First-principles data

HSE06 run on hexagonal Fe₆BGe₂ in #189 finished: N(E) within ~0.4 eV of EF = 0.303 states/eV per atom, spin polarisation near the Fermi level = -35.11 %, largest atomic spin magnetic moment = 2.736 μB
HSE06 run on tetragonal PtIr₃Zr₂Si₄ in #115, neutral Zr vacancy defect (VZr), periodic cell with 30 atoms finished: N(E) within ~0.4 eV of EF = 0.319 states/eV per atom
PBEsol run on rhombohedral Ni₃Ta in #166 finished: N(E) within ~0.4 eV of EF = 0.681 states/eV per atom
HSE06 run on monoclinic V₂Ti₃ZrSi₆ in #6, neutral Ti vacancy defect (Va_Ti) (next to 8 Si, 2 Ti and 2 V), periodic cell with 24 atoms finished: N(E) within ~0.4 eV of EF = 0.468 states/eV per atom
r2SCAN run on Ag2CuAl4 in Imm2, neutral Al vacancy (next to 2 Ag and 10 Al), 35-atom cell finished: N(E) within ~0.4 eV of EF = 0.316 states/eV per atom
HSE03 run on Mg5PdZn2 in Fmmm finished: N(E) within ~0.4 eV of EF = 0.288 states/eV per atom
HSE06 run on HfZr2NbN4 in R-3m, C substituting for N (next to 3 Hf and 3 Zr), 6.25% C finished: N(E) within ~0.4 eV of EF = 0.242 states/eV per atom
r2SCAN+rVV10 run on cubic Co₈Mn₃Si₅ in #221, Re replacing Mn (ReMn), 1/6 substitution finished: N(E) within ~0.4 eV of EF = 0.229 states/eV per atom, spin polarisation near the Fermi level = 94.64 %, total spin moment ms of the cell = 34 μB, largest atomic spin magnetic moment = 3.382 μB
SOGGA11 run on tetragonal Sn₃Np in #123 finished: N(E) within ~0.4 eV of EF = 1.685 states/eV per atom, largest atomic spin magnetic moment = 3.631 μB; vs experimental value: Sn3Np (Pm-3m): ordered moment = 0.28 μB (for Np)
r2SCAN+rVV10 run on hexagonal Sn₄Hf₅ in #193, Bi replacing Sn (BiSn) (8-fold site), 1/16 substitution finished: N(E) within ~0.4 eV of EF = 0.451 states/eV per atom
PBEsol run on trigonal Hf₂Sc₇ in #162, neutral H in an interstitial position (Hᵢ), periodic cell with 27 atoms finished: N(E) within ~0.4 eV of EF = 1.471 states/eV per atom
r2SCAN run on W2MoAl3N6 in P3m1, neutral N vacancy (site 2 of 6), 48-atom cell finished: N(E) within ~0.4 eV of EF = 0.273 states/eV per atom, spin polarisation near the Fermi level = -20.97 %, largest atomic spin magnetic moment = 0.377 μB
r2SCAN run on rhombohedral Al₄NiRh₂ in #166, neutral Ni interstitial (Niᵢ), periodic cell with 28 atoms finished: N(E) within ~0.4 eV of EF = 0.311 states/eV per atom
r2SCAN+D3(BJ)-ATM run on orthorhombic VNb₂Ti₃N₆ in #25 finished: N(E) within ~0.4 eV of EF = 0.484 states/eV per atom
r2SCAN+D3(BJ)-ATM run on orthorhombic Cu₃AsSe₄ in #31, neutral Se interstitial (Seᵢ), periodic cell with 32 atoms finished: N(E) within ~0.4 eV of EF = 0.386 states/eV per atom
SOGGA run on orthorhombic Ga₂Ba₅Sb in #69, Sr replacing Ba (SrBa) (4-fold site), 1/20 substitution finished: N(E) within ~0.4 eV of EF = 0.962 states/eV per atom
PBEsol run on monoclinic AlGaAs₂ in #8 finished: N(E) within ~0.4 eV of EF = 0.384 states/eV per atom
r2SCAN+SOC run on rhombohedral Ti₂WZr₂C₅ in #166 finished: N(E) within ~0.4 eV of EF = 0.226 states/eV per atom
LDA run on tetragonal Al₄Cu₅ in #139, Pd replacing Cu (PdCu) (next to 4 Al and 8 Cu), 1/15 substitution finished: N(E) within ~0.4 eV of EF = 0.276 states/eV per atom
LDA (VWN) run on hexagonal Ga₃HgAgBa in #194 finished: N(E) within ~0.4 eV of EF = 0.362 states/eV per atom
WC run on orthorhombic GaCo₃Hf₃ in #63, Sn replacing Ga (SnGa), 1/6 substitution finished: N(E) within ~0.4 eV of EF = 0.838 states/eV per atom
r2SCAN run on tetragonal Ir₆CrTi in #123, neutral Cr vacancy defect (VCr), periodic cell with 32 atoms finished: N(E) within ~0.4 eV of EF = 0.838 states/eV per atom, spin polarisation near the Fermi level = 14.47 %, total spin moment ms of the cell = 2.705 μB, largest atomic spin magnetic moment = 2.034 μB
HSE06 run on Pt in Fm-3m, Mo substituting for Pt, 1 in 27 finished: N(E) within ~0.4 eV of EF = 1.067 states/eV per atom
PBEsol run on tetragonal GaNi₉Sc₂ in #123, Fe replacing Ni (FeNi) (site 3 of 4), 1/36 substitution finished: N(E) within ~0.4 eV of EF = 0.935 states/eV per atom, spin polarisation near the Fermi level = -26.74 %, total spin moment ms of the cell = 8.771 μB, largest atomic spin magnetic moment = 2.496 μB